Simulation summary

| Crystal | Case | Theory | Remark | Quadrupole coupling C_Q of ¹⁷O [MHz] |
|---|---|---|---|---|
| amorphous InGaZnO4 of low density (5.53 g/cm³) | O atom (bonded to 1 In and 2 Ga; 3.65 Å from the defect) at an O vacancy holding two H (charge +2; as one H on metal and a hydroxyl; the missing O was bonded to 1 Ga and 2 Zn; nearest metals Ga at 2.1 Å, Zn at 2.2 Å, Zn at 2.5 Å, Zn at 3.3 Å and Ga at 3.9 Å) | LAK on r2SCAN geometries | such values missed their lab check; a learned potential made the glass | 4.23 |